DFT results

At the HSE06 level, Sn on W's site beside an adatom of H in free-standing monolayer 2H-WS2 (remark: the same atoms are lower as another defect; such sites, shapes and spins missed their lab check) shows a d_min(Sn–S) in charge state +1 of 2.43 Å, a QB(Sn) at q = +1 of 1.51 e, a d_min(H–S) in charge state +1 of 1.35 Å, a H atom height h relative to the outer atomic plane of the sheet at charge +1 of 1.16 Å, a QB(H) at q = +1 of 0.05 e and a net spin polarization N_↑ − N_↓ in the 0 charge state of 1 μB.